Within r2SCAN+rVV10, a Te-for-Sb substitution in FrPbSb in C2/m (substitution level 1/12) is found to have a density of states within about 0.4 eV of the Fermi level of 0.174 states/eV per atom.